DFT results

Calculations on a surface Hf atom (bonded to 6 O, and to Cl of the adsorbate; 1.1 Å below the adsorbate-free surface's top heavy atom; one of 2 alike) beside intact adsorbed SiCl4 on clean (001) face of HfO<sub>2</sub> in the monoclinic phase (coverage 0.95 per nm²) with HSE06 ΔSCF on r2SCAN+rVV10 geometries (remark: its lab check passed, but had no case like this; the surface is metastable, as it has a lower form; at best metastable, as a reacted form is lower; less sure for a transition metal in a compound) yield a ΔE<sub>B</sub>(Hf 4f7/2) relative to the substrate line of 0.20 eV.